Simulation summary

rhombohedral SnSi$_{4}$Ge$_{5}$ (R3m), -1% isotropic strain within the (11$\bar{2}$0) plane by MACE-MPA-0 (machine-learned potential) -> volume 22.8 Å³/atom
orthorhombic HfTi$_{3}$O$_{8}$ (Cmmm), +1.5% isotropic strain within the (100) plane by GLLB-SC -> hole mass (harmonic mean over directions) 2.338 m_e
W$_{2}$Se$_{3}$S, two-dimensional structure, biaxially strained in plane by +4.8% by DFT (r2SCAN) -> mean electron mass 0.28 m_e
In4CN3 (Pm-3m) by TPSS -> volume 13.1 Å³/atom
PdNiSi2 (P21/m), -0.5% biaxial strain in the (001) plane by DFT (PBEsol) -> volume 13.2 Å³/atom
monoclinic Ni$_{4}$GeSi$_{3}$ (Pm) by DFT (PBE) -> volume 12.6 Å³/atom
trigonal Ag$_{2}$PtNi (P3m1) by DFT (PBE) -> net moment 0.21 μB/atom
tetragonal LiAuPbN$_{2}$ (P$\bar{4}$m2) by DFT (PBEsol) -> lowest optical phonon at the zone centre (negative if imaginary) -92.13 cm⁻¹